First-principles data

Compound, Space group, System, Theory, Remark, Result
ordered SnTe₀.₁₂₅Se₀.₈₇₅, #8, cell parameters taken from Sn₈TeS₇, r²SCAN+rVV10, -, reciprocal of the direction-averaged inverse hole effective mass 0.212 m_0
LiTiPtGa, #216, -, TASK, -, reciprocal of the direction-averaged inverse hole effective mass 0.892 m_0; median ħω of optical transitions 3.137 eV
C₆H₁₂N₂S₄, #2, 2 GPa, HISS, doubtful, reciprocal of the direction-averaged inverse hole effective mass 1.489 m_0
cesium tetraiodozincate, #11, -, PBEsol, -, reciprocal of the direction-averaged inverse hole effective mass 0.681 m_0; Hill-averaged shear modulus GH 3.87 GPa; E_Hill 10.00 GPa; Poisson's ratio from the Hill-averaged bulk and shear moduli 0.292; polycrystalline longitudinal sound velocity 1.730 km/s
ordered Cd₀.₂Hg₀.₄Zn₀.₄S, #160, -, PBEsol, doubtful: the gap is so narrow that the bands may be inverted, reciprocal of the direction-averaged inverse hole effective mass 0.158 m_0
Mo2VReS8, Imm2, -, r²SCAN+rVV10, -, reciprocal of the direction-averaged inverse hole effective mass 0.828 m_0
Ba2CdN2, I4/mmm, +1% uniaxial strain along [110], PBEsol, doubtful: the gap is so narrow that the bands may be inverted, reciprocal of the direction-averaged inverse hole effective mass 0.666 m_0
Cd₃Be₅S₄Se₄, #156, 8 GPa, r2SCAN, -, reciprocal of the direction-averaged inverse hole effective mass 0.430 m_0
CuFeBr₂I₂, #1, (010) plane strained biaxially by +2%, r2SCAN, doubtful, reciprocal of the direction-averaged inverse hole effective mass 1.813 m_0
silicon diselenide, #164, "(0001) plane strained biaxially by +2.25%, remaining dimensions unchanged", PBEsol+D3(BJ), -, reciprocal of the direction-averaged inverse hole effective mass 0.477 m_0
orthorhombic lead chloride, -, "+2.25% shear, axes [010] and [100]", PBEsol, -, reciprocal of the direction-averaged inverse hole effective mass 1.605 m_0; ΔE vs. the undeformed cell 0.897 meV per atom; shear stress 0.498 GPa
β-tellurium dioxide, -, (001) plane strained biaxially by -4.5%, AK13, -, reciprocal of the direction-averaged inverse hole effective mass 0.973 m_0
S, Cmcm, at 6 GPa, rev-vdW-DF2, -, reciprocal of the direction-averaged inverse hole effective mass 0.319 m_0